First-principles data

formula; space group; case; functional; work function [eV]
Ti4AlSiC2; P-6m2; (11-20) surface, 7.6 Å film; HSE12; 3.18
monoclinic Fe3Pt4Ti2; C2/m; (001) surface plane, film thickness 23.0 Å; PBEsol; 4.42
CoRh2Se6; -; (100) surface slab, slab thickness of about 9 Å, indexed in the ordered cell, Se atoms nearest the surface replaced with S; HSE06; 5.40
rhombohedral GeSc2Te; R3m; (11-20) surface plane, film thickness 7.9 Å; PBEsol; 4.02
rhombohedral SbTe2Ti2; R-3m; free-standing 2D crystal, 2-layer; rVV10; 4.89
tetragonal CuIr2Sc3; P4/mmm; (110) surface plane, film thickness 8.9 Å; HSE03+SOC; 3.91
hexagonal C2InSnTi4; P-6m2; (11-20) surface plane, film thickness 6.2 Å; HSE12s; 3.60
trigonal CMn6N2; P-31m; (11-20) surface plane, film thickness 9.4 Å; optPBE-vdW; 4.05
monoclinic MoNb8V2; C2/m; (100) surface plane, film thickness 7.5 Å; PBEsol; 4.05
LiScPdGe; F-43m; (110) surface, 8.8 Å film; TPSS; 2.71
monoclinic RhSi2Y2; C2/m; (010) surface plane, film thickness 8.3 Å; HSE06; 3.82
RhAg8; I4/mmm; (110) surface, 12.0 Å film; vdW-DF2; 4.77